Computed values

| Crystal | Space group | Case | measured | Theory | Remark | γ_surf [J/m^2] |
|---|---|---|---|---|---|---|
| Ir3CuZn4 | I4/mmm | (100) surface, 10.5 Å film | - | rev-vdW-DF2 | doubtful: it includes the strain energy of another functional's geometry | 1.85 |
| VPd2 | Immm | (100) surface, 9.4 Å film | - | DFT-PBEsol | - | 2.38 |
| PbSnTe2 | R-3m | (11-20) surface, 4.5 Å film | - | DFT-PBEsol | - | 0.26 |
| monoclinic Ba2ZnNAs (010) surface | P2_1/m | 4.1 Å slab | - | DFT-HSE06 | - | 0.49 |
| C54 titanium digermanide (001) surface | Fddd | 4.4 Å slab | - | r2SCAN+rVV10 | doubtful: it includes the strain energy of another functional's geometry | 1.61 |
| orthorhombic Fe4Co (010) surface | Fmmm | 7.9 Å slab | - | DFT-r2SCAN | - | 2.57 |
| rock-salt yttrium monoselenide (001) surface | - | 14.2 Å slab | - | DFT-PBEsol | - | 0.50 |
| BaBiBO4 | C2/m | (001) surface, 12.8 Å film | - | HSE03 | doubtful: it includes the strain energy of another functional's geometry | 0.18 |
| CoAuIn | P3m1 | (11-20) surface, 4.4 Å film | - | MACE-MPA-0 (machine-learned potential) | - | 0.55 |
| tetragonal Ba2TiSe4 (100) surface | I4/mmm | 12.3 Å slab | - | DFT-HSE06 | doubtful: it includes the strain energy of another functional's geometry | 0.40 |
| orthorhombic Ga (gallium) | Cmcm | (110)-oriented surface, 10.5 Å slab | Ga (Cmce): mean surface energy = 0.77 J/m² (293 K) | SOGGA | doubtful: it includes the strain energy of another functional's geometry | 0.66 |
| rhombohedral HgZnSSe (11-20) surface | R3m | 4.0 Å slab | - | DFT-r2SCAN | - | 0.18 |
| SrNi4Sn2 | I4/mcm | (101) surface, 5.5 Å film | - | DFT-r2SCAN | - | 1.18 |
| hexagonal Sc6Zr2Ag (10-10) surface | P-62m | 14.6 Å slab | - | PET-OMat-S (machine-learned potential) | - | 1.32 |
| tetragonal GdScSi (100) surface | I4/mmm | 8.3 Å slab | - | PBEsol+SOC | - | 1.38 |
| orthorhombic LaPdGaAl2 (100) surface | Imm2 | 8.6 Å slab | - | DFT-PBEsol | - | 1.34 |